First-principles data

PBEsol on HSE06 geometries predicts that substitutional Si on the Ga site next to substitutional Ca on the Ga site in beta-gallium sesquioxide [C2/m] (charge +1, spin 1/2, on the Ga site with 4 O at a mean 1.84 Å and the Ga site with 6 O at a mean 2.00 Å, about C1 symmetry, nucleus: Ga with 6 O at 1.93 to 2.06 Å, 2.06 Å from the atom with the most spin) has a C<sub>Q</sub>(⁶⁹Ga) of 10.5 MHz and a N↑ − N↓ in the atom's Voronoi cell of -0.004 electrons. DFT-HSE06 gives Mn on Ga's site next to interstitial N in wurtzite GaN [P63mc] (charge 0, spin 5/2, about C1 symmetry, nucleus: Ga with 4 N at 1.92 to 1.96 Å, 3.13 Å from the atom with the most spin) (remark: a state with opposed spins is lower; not HSE06's ground state; the sign means little, as η is near 1) a C<sub>Q</sub>(⁶⁹Ga) of -7.51 MHz and a η of 0.99. DD-PBE0 on HSE06 geometries predicts that substitutional Zn on the Al site next to substitutional Ga on the Al site in alpha-aluminum(III) oxide (charge +1, spin 1, about C1 symmetry, nucleus: Ga with 6 O at 1.88 to 2.08 Å, part of the defect, 4.92 Å from the atom with the most spin) (remark: HSE06, which gave the structure, may spread the hole too far) has a C<sub>Q</sub>(⁶⁹Ga) of 14.3 MHz and a N↑ − N↓ in the atom's Voronoi cell of -0.001 electrons.